DFT results

At the DFT-PBE level, Ru2TiTa [P4/mmm, no. 123] shows a mass density of 11.72 g cm⁻³, an average nearest-neighbor distance of 2.691 Å, an a-axis length of 3.107 Å, a cell length c of 6.326 Å and a mean distance between the titanium site and the 14 closest atoms of 2.868 Å.
At the DFT-PBE level, In4Sb3P [P-43m] shows a ΔHf of -0.12 eV atom⁻¹.
According to PBE0@PBE, ordered WS1.75Se0.25 [Pm, no. 6] (ε_[010] = -0.5%, uniaxial) has a computed electronic band gap of 1.99 eV.
At the DFT-r2SCAN level, HgSrF3 [R3c, no. 161] shows a density of states N(E) averaged over approximately EF ± 0.2 eV of 0.375 states/eV per atom.
According to DFT-PBE, WVCP [R3m, no. 160] has an average volume per atom of 12.2 Å³ per atom.
According to DFT-PBEsol, Co3ZrB2 [P6/mmm, no. 191] (+2% axial strain along [11-20] at fixed cross-section) has a lowest optical-branch frequency at the BZ center (negative for an imaginary mode) of 147.9 cm-1.
At the DFT-PBEsol level, Ga6AlP3As4 [R3m] (-1.5% uniaxial strain along [11-20]) shows an average volume per atom of 21.4 Å³ per atom.
At the DFT-PBE level, Mg4S2SeTe [P3m1, no. 156] (-4.5% isotropic strain within the (0001) plane) shows a computed smallest valence-to-conduction band gap at the same k-point of 0.928 eV.